[ωB97M-V//r2SCAN+rVV10] Si(111), with one F on each top Si atom, etch step (*Si)3SiF + HF(g) → (*Si)2SiF2 + *SiH (HF breaking the Si-Si back bond), 1.15 nm² cell (remark: not checked against measurements): binding energy of the reactant on the surface before reaction (negative if bound) = -0.13 eV, energy of reaction, separated reactants to product = -0.57 eV